Calculated properties

Calculations on VPO5 [P4/nmm] with optB86b-vdW yield a computed smallest direct gap of 1.762 eV. Calculations on the (0 1 0) facet of BiCuCa [Pnma] (11.5 Å slab) with HISS yield a computed smallest direct gap of 0.416 eV. With hybrid DFT (HSE06), we obtain for Al3AsSb2 [P63mc] a computed smallest direct gap of 0.990 eV and a hole mass (harmonic mean over directions) of 0.244 m_e. Calculations on ThSe$_2$Cl$_2$ [C2/m] with HSE12 yield a computed smallest direct gap of 2.367 eV. With hybrid DFT (HSE06), we obtain for the (100) surface of Na2PdSe2 [Cmc21] (7.4 Å film) a computed smallest direct gap of 1.033 eV. With r2SCAN+rVV10, we obtain for the (0 0 1) facet of Bi$_2$SSe$_2$ [Pnma] (17.3 Å slab) a computed smallest direct gap of 1.354 eV. With HSE06+D3, we obtain for Ga$_3$InSe$_3$S [Pm] a computed smallest direct gap of 1.810 eV and a hole mass (harmonic mean over directions) of 0.388 m_e. With hybrid DFT (HSE06), we obtain for the (1 0 0) facet of tetragonal yttrium sulfide fluoride (9.3 Å slab) a computed smallest direct gap of 2.980 eV. Calculations on Al$_2$BP$_2$As [I-4m2] with DFT (r2SCAN) yield a computed smallest direct gap of 1.131 eV. With hybrid DFT (HSE06), we obtain for a (010) film of Al$_2$Ga$_3$NP$_4$ (~8 Å thick, indexed on the ordered crystal's axes, outermost P replaced by Sb) a computed smallest direct gap of 1.706 eV. With hybrid DFT (HSE06), we obtain for the (0 0 1) facet of Ge$_3$Si$_2$ [I4$_1$/amd] (7.0 Å layer with hydrogen surface passivation) a computed smallest direct gap of 2.532 eV. Calculations on the (100) surface of Rb4GaI5 [I4] (16.9 Å film) with DFT (PBEsol) yield a computed smallest direct gap of 3.023 eV. With HSEsol, we obtain for a sheet of CdCaI$_4$ [C2/m] (thickness 1 layer) a computed smallest direct gap of 3.562 eV and a hole mass (harmonic mean over directions) of 0.814 m_e. With MVS, we obtain for the (0 1 0) facet of Al$_2$Ga$_3$P$_4$Sb [Imm2] (7.9 Å slab) a computed smallest direct gap of 1.450 eV. With DFT (r2SCAN), we obtain for the (0 0 1) facet of MgBaS$_2$ [Pnma] (6.9 Å slab) a computed smallest direct gap of 2.749 eV. With PBEsol+D3(BJ), we obtain for a sheet of GaGeSe [R-3m] (thickness 1 layer) a computed smallest direct gap of 0.495 eV. With DFT (PBEsol), we obtain for the (1 0 0) facet of BiPO$_4$ (bismuth(III) phosphate) [Cmcm] (3.5 Å slab) a computed smallest direct gap of 3.207 eV. Calculations on BaO$_6$Br$_2$ [C2/c] with r2SCAN+rVV10 yield a computed smallest direct gap of 4.805 eV. With HSE03, we obtain for a (110) film of PbZrF6 (about 9 Å thick, with Cl for the outermost F) a computed smallest direct gap of 5.263 eV. With DFT (LDA), we obtain for the (0 1 0) facet of SnSiO$_4$ [Cmmm] (12.9 Å slab) a computed smallest direct gap of 1.491 eV. Calculations on the (1 0 0) facet of IrCuS$_2$ [P2/m] (17.7 Å slab) with hybrid DFT (HSE06) yield a computed smallest direct gap of 1.525 eV. Calculations on Rb3AuI2 [I4/mmm] with hybrid DFT (HSE06) yield a computed smallest direct gap of 3.513 eV. Calculations on ZnHgTe$_2$ [I-42d] with HSE12s yield a computed smallest direct gap of 1.075 eV. Calculations on the (010) surface of K2CaSn2S4 [C2/m] (4.0 Å film) with N12-SX yield a computed smallest direct gap of 2.231 eV.